Simulation summary

| Compound | Symmetry | Case | Functional | Result |
|---|---|---|---|---|
| (10-3) BiPt5Se3 surface | #7 | - | DFT-r2SCAN | surface energy 0.7 J/m2 |
| Sr11GaSb9 | #45 | temperature: 300 | Boltzmann equation in r²SCAN+rVV10 | mean width of the phonons, as a share of their frequency, in r2SCAN with dispersion forces at 300 K 2.1 %; share of the lattice thermal conductivity that is tunnelling between modes in r2SCAN with dispersion forces at 300 K 35 % |
| Y3GaN2 | #194 | - | DFT-r2SCAN | bulk modulus 113 GPa |
| Be7C2N2 | #115 | - | DFT-r2SCAN | calculated band gap 2.3 eV |